Compound  Space group  System  Functional  Surface energy [J/m²]
(001)-oriented orthorhombic MoSi6W2 surface  C222  d_slab = 13.3 Å  PBE  2.0